Calculated properties

| formula | space group | case | method | remark | result |
|---|---|---|---|---|---|
| SrPd2AsP3 | Imm2 | - | mBEEF | - | average volume per atom 20 Å3/atom |
| CaGaAsO | P63mc | - | r2SCAN+D4 | - | electron effective mass 0.29 m0 |
| Pd4CdAg2 | Immm | - | SevenNet-0 (machine-learned potential) | - | lowest zone-center optical phonon frequency (negative if imaginary) 44.31 1/cm |
| Sc5Ag4Si | P4/mmm | - | LDA | - | average volume per atom 18 Å3/atom |
| Sr2CaPBi | P4/mmm | at 1.5 GPa | r²SCAN | - | average volume per atom 35 Å3/atom |
| Pb2Zn3S2Se3 | Imm2 | - | TASK | - | electron effective mass 1.32 m0 |
| RhCu7 | Fm-3m | -2% biaxial strain in the (001) plane | LDA | - | calculated bandgap energy 0.0 eV |
| HfTiP | P-62m | - | PET-OMAD-S (machine-learned potential) | - | ΔE_f -1.2 eV per atom |
| Hf4Si2AsS | P-6m2 | - | r²SCAN | - | DOS near E_F (about ±0.2 eV) 0.317 states/eV per atom |
| C14H10N4O4 | P-1 | at 0.5 GPa | HSE06+D3 | - | calculated bandgap energy 4.2 eV |
| Zr5TaGe4 | P4/m | +2% biaxial strain in the (001) plane, other dimensions held | r²SCAN | doubtful: the k-mesh, or the interpolation on it, may be too coarse | DOS near E_F (about ±0.2 eV) 0.656 states/eV per atom |
| Zr2CrRh | Cmmm | - | MACE-MPA-0 (machine-learned potential) | - | lowest zone-center optical phonon frequency (negative if imaginary) 84.32 1/cm |
| Ru3Zn | Imm2 | - | LDA | - | ΔE_f 0.1 eV per atom |
| Y2AsBi | P4/mmm | - | SevenNet-0 (machine-learned potential) | without LO-TO splitting | maximum zone-center phonon frequency (no LO-TO splitting) 147 1/cm |
| Ta2Nb2CN3 | Cm | -2% uniaxial strain along [100] | SevenNet-l3i5 (machine-learned potential) | - | average volume per atom 11 Å3/atom |
| YCu2GeP | I4mm | on the lattice of YRu2GeP | r²SCAN | doubtful | DOS near E_F (about ±0.2 eV) 0.359 states/eV per atom |
| SrPdO3 | P63/mmc | - | r²SCAN | - | harmonic average of the effective mass of holes over crystal directions 2.143 m0 |
| Rh10TiGe5 | Pm | - | PET-OMAD-S (machine-learned potential) | - | incompressibility 197 GPa |
| Zr5C4 | R-3m | - | r²SCAN | - | a-axis lattice constant 3.349 Å; lattice constant c 40.50 Å; density 6.385 g/cm3; mean nearest-neighbour distance 2.293 Å |
| MoPtGa | Cmmm | - | SevenNet-l3i5 (machine-learned potential) | - | lowest zone-center optical phonon frequency (negative if imaginary) -61.66 1/cm |
| Ag7Al | Fmmm | - | TPSS | doubtful: it includes the strain energy of another functional's geometry | ΔE_f 0.0 eV per atom |
| MgCdCoAs2O8 | P1 | - | PBEsol | - | maximum first-shell bond length around magnesium 2.148 Å |
| VPt2S2Se4 | P3m1 | spins alternating (10-10) planes | rev-vdW-DF2 | - | calculated bandgap energy 0.0 eV |
| Ni3PdPt4Pb4 | I4mm | -1.5% biaxial strain in the (100) plane | PET-OMat-S (machine-learned potential) | - | elastic strain energy 1.970 meV per atom; direction-averaged in-plane stress σ_ip (positive for tension) -1.398 GPa |